Ir2B3 (P63/mmc) was studied in PBEsol+SOC, where its relative increase in electrical resistivity with temperature at room temperature equals 0.36 % per K, its electrical resistivity at 77 K equals 11 uOhm cm, its ρ_wire (8 nm, 300 K, best of three axes) equals 46 uOhm cm, its current-weighted carrier mean free path ℓ (300 K) equals 3.1 nm, its Drude momentum relaxation time at room temperature equals 5.5 fs and its electronic thermal conductivity from the Wiedemann–Franz law at room temperature equals 13 W/m·K.

LaPd2Al2 (P4/nmm) was studied in r²SCAN, where its relative increase in electrical resistivity with temperature at room temperature equals 0.35 % per K, its electrical resistivity at 77 K equals 11 uOhm cm, its ρ_wire (8 nm, 300 K, best of three axes) equals 53 uOhm cm, its current-weighted carrier mean free path ℓ (300 K) equals 2.9 nm, its Drude momentum relaxation time at room temperature equals 4.8 fs and its electronic thermal conductivity from the Wiedemann–Franz law at room temperature equals 14 W/m·K.